Calculated properties

- Nb2HgCuS4 (R3m): r²SCAN volume 19 Å³ per atom
- (100)-oriented SnCs2O2 surface (P2_1/c): r2SCAN+rVV10 surface energy 0.3 J/m²
- crystal of MoS2 grown under hydrogen at 10^0 bar, anion share 0.85 and a temperature of 1100 °C, with niobium doping of 10^19 per cm³: r2SCAN (remark: hydrogen from H2 or its compound with the anion, whichever gives it the lower chemical potential) log10 of the holes per cm³ 18.46, acceptor level 0.0980 eV, log10 of the solubility per cm³ 20.89, supersaturation -1.11 eV
- Bi2Np (P2_1/m): r²SCAN largest atomic moment 3.97 μB, magnetisation 0.00 T, size of the spin polarisation at Fermi level 0.0 %, lead of parallel spins over the best other order -5 meV per magnetic atom